Computed values

We ran rev-vdW-DF2 on r²SCAN+rVV10 geometries on one NH3 molecule in amorphous SiO2 (remark: not checked against measurements; a learned potential made the glass; in some cells a lower path may be missing) and found that its barrier to permeation (highest point of the easiest path through the glass, relative to the free gas, median over 5 cells) is 0.17 eV and its barrier to diffusion (highest point of the easiest path through the glass, relative to the lowest site, median over 5 cells) is 0.86 eV.